First-principles data

[DFT-PBEsol] YPbO2Cl (space group I4mm): E_form = -2.36 eV/atom
[r2SCAN+D4] monoclinic Ba2HgO2Br2 (space group C2/m, #12), uniaxial strain ∥ [001]: +2.4%: elastic strain energy = 2.034 meV/atom, uniaxial stress (tension positive) = 1.023 GPa
[DFT-r2SCAN] hexagonal NaICl2 (space group P6_3/mmc, #194) (remark: without LO-TO splitting): top zone-centre optical mode = 288 cm⁻¹
[PET-OMat-S (machine-learned potential)] Ni2GeO4 (space group Fd-3m): volume per atom = 10.3 A^3/atom
[TASK] trigonal HfSnSSe3 (space group P3m1, #156), at 1 GPa: calculated Eg^dir = 2.149 eV
[DFT-r2SCAN] In2Ga3P2Bi3 (space group R3m): volume per atom = 29.4 A^3/atom
[evGW0@r2SCAN] rhombohedral Ca2AgO6I (space group R3, #146), uniaxial strain ∥ [1-100]: +1.5%: calculated Eg^dir = 3.882 eV
[DFT-PBEsol] tetragonal Ba2CdSe2F2 (space group P-4m2, #115): volume per atom = 24.2 A^3/atom
[r2SCAN+D4] orthorhombic ordered In0.25Al0.75Sb (space group Pmm2, #25): static k value = 12.5
[DFT (LDA)] monoclinic ordered Ga0.25Al0.75As0.5P0.25Sb0.25 (space group Pm, #6) (remark: doubtful: the gap is so narrow that the bands may be crossed or inverted): calculated Eg^dir = 0.139 eV
[DFT-r2SCAN] tetragonal NbRuSi2 (space group P4/nmm, #129): ρ_calc = 6.955 g/cm3, average nearest-neighbor distance = 2.555 angstrom, lattice parameter a = 3.765 angstrom, c-axis length = 8.424 angstrom, mean bond length between the Ru site and its 8 nearest neighbours = 2.535 angstrom
[DFT-r2SCAN] tetragonal ZrW2Mo5 (space group I4/mmm, #139) (remark: without LO-TO splitting): top zone-centre optical mode = 267 cm⁻¹
[MACE-MPA-0 (machine-learned potential)] monoclinic ordered K0.5Li0.5TlO (space group Cm, #8): E_form = -1.11 eV/atom
[PET-OMat-S+D3(BJ) (machine-learned potential)] monoclinic SnPt2S2Se4 (space group C2, #5) (remark: doubtful: it relaxed to a cell whose proportions differ from the given one's by over 8%): bulk elastic modulus = 43 GPa
[DFT-r2SCAN] monoclinic Cu2MgSiSe2Te2 (space group C2, #5): lowest optical phonon frequency at Γ (imaginary shown as negative) = 56.12 cm⁻¹
[rVV10] triclinic ordered Si0.75Ge0.25TeI (space group P1, #1), -0.75% biaxial strain parallel to (010): lowest optical phonon frequency at Γ (imaginary shown as negative) = 31.00 cm⁻¹
[PBE0] orthorhombic B2NP (space group Pmn2_1, #31), at 3 GPa: calculated Eg^dir = 2.380 eV
[SG4] cubic MgAuCuGa (space group F-43m, #216): bulk elastic modulus = 108 GPa
[r2SCAN+D3(BJ)-ATM] ZnSeF (space group C2), +1.6% biaxial strain in the (001) plane: elastic strain energy = 1.998 meV/atom, mean in-plane normal stress in the tension-positive convention = 0.966 GPa
[DFT-HSE06] rhombohedral ordered In0.5Al0.5Sb (space group R3m, #160): calculated Eg^dir = 1.065 eV
[BEEF-vdW] MgHgGe2As4 (space group I-4): lowest optical phonon frequency at Γ (imaginary shown as negative) = 35.89 cm⁻¹
[SCAN] cubic Ba2ZnWS6 (space group Fm-3m, #225) (remark: doubtful: the gap is so narrow that the bands may be crossed or inverted): calculated Eg^dir = 0.211 eV
[DFT-PBEsol] monoclinic ordered Ba0.5Sr0.25Ca0.25Te (space group P2/m, #10): lowest optical phonon frequency at Γ (imaginary shown as negative) = 43.96 cm⁻¹, mean electronic dielectric constant ε∞ = 6.474, directionally averaged lattice thermal conductivity κL at room temperature = 3.946 W m-1 K-1, direction-averaged lattice contribution to the thermal conductivity at room temperature with every element isotopically pure = 4.007 W m-1 K-1, isotropically averaged refractive index n(λ → ∞) = 2.545
[PBEsol+DMFT] CaRhSi5 (space group P4/mmm): maximum PM-phase persistent d-shell moment = 0.014 μ_B, largest unscreened (instantaneous) d-shell local moment = 1.148 μ_B, QP mass enhancement = 1.010